First-principles data

| Crystal | Symmetry | System | measured | Method | Remark | Result |
|---|---|---|---|---|---|---|
| Ti2Cu3Ni | Cmmm, #65 | in the Ti2Cu3Al lattice | - | r2SCAN | - | near-Fermi-level density of states (DOS, window half-width ≈ 0.2 eV) 0.745 states/eV per atom; spin polarisation in the vicinity of the Fermi level 13.17 %; maximum atom-resolved spin moment 0.792 Bohr magnetons |
| TaNb2WC4 | R3m, #160 | - | - | HSE12s | - | near-Fermi-level density of states (DOS, window half-width ≈ 0.2 eV) 0.290 states/eV per atom |
| MgRuAl | Amm2, #38 | - | - | r2SCAN+D3(BJ)-ATM | - | near-Fermi-level density of states (DOS, window half-width ≈ 0.2 eV) 0.344 states/eV per atom |
| YHfNi2 | P4/mmm, #123 | - | - | r2SCAN | - | near-Fermi-level density of states (DOS, window half-width ≈ 0.2 eV) 0.761 states/eV per atom; Fermi-surface average of v_F 4.137 10⁵ m/s |
| Hf2Zr2C3O | R-3m, #166 | pressure: 15 GPa | - | r2SCAN+SOC | - | near-Fermi-level density of states (DOS, window half-width ≈ 0.2 eV) 0.272 states/eV per atom |
| MoCu2Co | Cmcm, #63 | - | - | PBEsol | - | near-Fermi-level density of states (DOS, window half-width ≈ 0.2 eV) 1.050 states/eV per atom |
| Ti3MoRu3Co | P4mm, #99 | (100) plane strained biaxially by +3%, remaining dimensions unchanged | - | HSE06 | - | near-Fermi-level density of states (DOS, window half-width ≈ 0.2 eV) 0.273 states/eV per atom; spin polarisation in the vicinity of the Fermi level 8.20 %; maximum atom-resolved spin moment 2.038 Bohr magnetons |
| Ti3Sn2N5 | C2/m | -3% biaxial strain in the (010) plane | - | HSE06 | - | near-Fermi-level density of states (DOS, window half-width ≈ 0.2 eV) 0.276 states/eV per atom |
| Ti3CrC4 | R-3m | - | - | PBEsol | - | near-Fermi-level density of states (DOS, window half-width ≈ 0.2 eV) 0.340 states/eV per atom; spin polarisation in the vicinity of the Fermi level 3.76 %; maximum atom-resolved spin moment 0.151 Bohr magnetons |
| Sr4AuZn3 | Pmm2, #25 | (001) plane strained biaxially by -3%, remaining dimensions unchanged | - | r2SCAN+D4+SOC | - | near-Fermi-level density of states (DOS, window half-width ≈ 0.2 eV) 0.712 states/eV per atom |
| Mg4Au3Sb | I4/mmm | - | - | HSE12s | - | near-Fermi-level density of states (DOS, window half-width ≈ 0.2 eV) 0.216 states/eV per atom |
| TaC | P6_3/mmc, #194 | - | - | r2SCAN | - | near-Fermi-level density of states (DOS, window half-width ≈ 0.2 eV) 0.388 states/eV per atom; Fermi-surface average of v_F 6.845 10⁵ m/s |
| ZrTiSe4 | P2/m | -3% biaxial strain in the (001) plane, other dimensions held | - | HSE06+D3(BJ) | - | near-Fermi-level density of states (DOS, window half-width ≈ 0.2 eV) 0.098 states/eV per atom; strain-induced change in total energy 15.36 meV per atom; direction-averaged in-plane stress σ_ip (positive for tension) -3.970 GPa |
| Mn2Se3 | R-3 | - | - | r2SCAN | - | near-Fermi-level density of states (DOS, window half-width ≈ 0.2 eV) 0.567 states/eV per atom; maximum atom-resolved spin moment 3.302 Bohr magnetons |
| Sc3TiPd4 | I4/mmm | -1% biaxial strain in the (001) plane | - | rMS-RPBEl | - | near-Fermi-level density of states (DOS, window half-width ≈ 0.2 eV) 0.831 states/eV per atom |
| Y2Co2CIn2 | C2/m, #12 | pressure: 2.5 GPa | - | r2SCAN | - | near-Fermi-level density of states (DOS, window half-width ≈ 0.2 eV) 0.567 states/eV per atom |
| cubic perovskite BaNbO3 | - | pressure: 6 GPa | - | r2SCAN | - | near-Fermi-level density of states (DOS, window half-width ≈ 0.2 eV) 0.241 states/eV per atom |
| MoC | P6_3/mmc, #194 | - | MoC (hexagonal): Poisson's ratio 0.204 | PBEsol | - | near-Fermi-level density of states (DOS, window half-width ≈ 0.2 eV) 0.337 states/eV per atom; Fermi-surface average of v_F 3.573 10⁵ m/s; modulus of rigidity (Hill average) 87.16 GPa; E_VRH 237.7 GPa; relative energy E_rel vs. the WC-type polymorph 239.9 meV per atom; isotropic Poisson ratio (VRH) 0.363 |
| SnGe8C | R3m, #160 | - | - | PBEsol | doubtful: the k-mesh, or the interpolation on it, may be too coarse | near-Fermi-level density of states (DOS, window half-width ≈ 0.2 eV) 0.105 states/eV per atom |
| L12 FePd3 | Pm-3m | -0.8% uniaxial strain along [110] | unstrained FePd3 (Pm-3m): ordered moment 3 μB (for Fe, atomically ordered, neutron diffraction) | PBEsol | - | near-Fermi-level density of states (DOS, window half-width ≈ 0.2 eV) 0.853 states/eV per atom; Fermi-surface average of v_F 2.776 10⁵ m/s; spin polarisation in the vicinity of the Fermi level -51.23 %; maximum atom-resolved spin moment 3.326 Bohr magnetons; strain-induced change in total energy 0.687 meV per atom; uniaxial stress (tension positive) -1.949 GPa |
| CaCuAsF | P4/nmm, #129 | - | - | TM | doubtful | near-Fermi-level density of states (DOS, window half-width ≈ 0.2 eV) 0.360 states/eV per atom |
| NiIr2Se4 | C2/m, #12 | -1.6% uniaxial strain parallel to [001] | - | PBEsol | - | near-Fermi-level density of states (DOS, window half-width ≈ 0.2 eV) 0.690 states/eV per atom; strain-induced change in total energy 1.311 meV per atom; uniaxial stress (tension positive) -1.534 GPa |
| Sc2InSe | R3m, #160 | - | - | PBEsol | - | near-Fermi-level density of states (DOS, window half-width ≈ 0.2 eV) 0.638 states/eV per atom; Fermi-surface average of v_F 3.481 10⁵ m/s |
| MgPd2Ag | F-43m, #216 | - | - | optB88-vdW | - | near-Fermi-level density of states (DOS, window half-width ≈ 0.2 eV) 0.327 states/eV per atom; Fermi-surface average of v_F 7.988 10⁵ m/s; total energy with respect to the P4/mmm structure 77.68 meV per atom |